r²SCAN with HSE06 band edges predicts that As-site P in cubic InAl3As4 (P-43m) (ordered phase of the alloy, optimal growth conditions for incorporation, chemical potentials of -0.24 eV (P) and 0 eV (As) relative to their elemental references) (remark: not checked against measurements) has a defect formation energy ΔHD,q (q = 0, EF = EV) of 0.11 eV and a midgap formation energy of 0.11 eV. r²SCAN+rVV10 with HSE06 band edges predicts that interstitial Au in Bi3SbTe6 (R-3m) (an ordered alloy, with chemical potentials relative to the elements of 0 eV for Au) (remark: a lower state may be missing; the defect may not keep this charge in a larger cell; not checked against measurements) has a defect formation energy ΔHD,q (q = +2, EF = EV) of 0.82 eV.